First-principles data

## LiCrSiO4 (Pnma), (010) surface
r2SCAN results
remark: may be polar
surface energy: 1.44 J/m2

## ζ′-Ag2Ga (11-21)
r2SCAN results
surface energy: 0.80 J/m2